spinel CuCo₂S₄ (wavelength: 248, thickness: 10) was studied in r2SCAN meta-GGA, where its reflectance difference between polarizations at 248 nm equals 0 points.